First-principles data

At the DFT (PBE) level, ordered InP0.5Sb0.5 in R3m (at p = 4 GPa) shows a lattice constant a of 4.331 Å, a lattice constant c of 21.40 Å, a density of 5.480 g/cm³, a mean distance to the nearest neighbour of 2.595 Å, a shortest distance from P to its first shell of neighbours of 2.524 Å and a longest distance from P to its first shell of neighbours of 2.602 Å.